DFT results

Q: What does r2SCAN+rVV10 give for AmCs2O2Cl4 (C2/m, monoclinic)?
A: The effective density of valence states at 300 K is 6.2e+19 per cm³, the distance to the next valence band of its spin is 0.04 eV and the distance to the valence top of the other spin is 0.30 eV.

Q: What does DFT-r2SCAN give for La2AmO5 (C2/c)?
A: The effective density of valence states at 300 K is 8.1e+20 per cm³, the distance to the next valence band of its spin is 0.00 eV and the distance to the valence top of the other spin is 1.44 eV.

Task: estimate the r2SCAN+U result for Fe5O2F8 (P21/c, monoclinic).
Answer: effective density of valence states at 300 K 1.3e+21 per cm³, distance to the next valence band of its spin 0.00 eV and distance to the valence top of the other spin 0.80 eV

Q: What does DFT-r2SCAN give for Np2Na2RbO7 (I4/mmm, tetragonal)?
A: The effective density of valence states at 300 K is 2.4e+21 per cm³, the distance to the next valence band of its spin is 0.00 eV and the distance to the valence top of the other spin is 1.19 eV.

Q: What does r2SCAN+rVV10 give for Rb2U3Se8 (C2/m)?
A: The effective density of valence states at 300 K is 1.3e+20 per cm³, the distance to the next valence band of its spin is 0.46 eV and the distance to the valence top of the other spin is 0.77 eV.

Q: What does DFT-r2SCAN give for Np2CeK3O9 (Cm, monoclinic)?
A: The effective density of valence states at 300 K is 8e+20 per cm³, the distance to the next valence band of its spin is 0.46 eV and the distance to the valence top of the other spin is 1.14 eV.

Task: estimate the DFT-r2SCAN result for PuLiKO3 (P21/m, monoclinic).
Answer: effective density of valence states at 300 K 2.2e+20 per cm³, distance to the next valence band of its spin 0.22 eV and distance to the valence top of the other spin 2.19 eV

Q: What does DFT-r2SCAN give for Pu2BaK3O9 (Cm, monoclinic)?
A: The effective density of valence states at 300 K is 2.8e+20 per cm³, the distance to the next valence band of its spin is 0.84 eV and the distance to the valence top of the other spin is 1.16 eV.

Task: estimate the r2SCAN+rVV10 result for AmBa2S6 (P42/nmc, tetragonal).
Answer: effective density of valence states at 300 K 9.7e+19 per cm³, distance to the next valence band of its spin 0.00 eV and distance to the valence top of the other spin 0.17 eV

Q: What does DFT-r2SCAN give for europium dihydride (EuH2) (Pnma, orthorhombic)?
A: The effective density of valence states at 300 K is 4.1e+21 per cm³, the distance to the next valence band of its spin is 0.00 eV and the distance to the valence top of the other spin is 2.87 eV.

Q: What does r2SCAN+U give for K8Co3O8 (C2/m)?
A: The effective density of valence states at 300 K is 1.5e+21 per cm³, the distance to the next valence band of its spin is 0.00 eV and the distance to the valence top of the other spin is 0.65 eV.

Task: estimate the r2SCAN+U result for weberite manganese pyroantimonate.
Answer: effective density of valence states at 300 K 2.4e+20 per cm³, distance to the next valence band of its spin 0.00 eV and distance to the valence top of the other spin 0.59 eV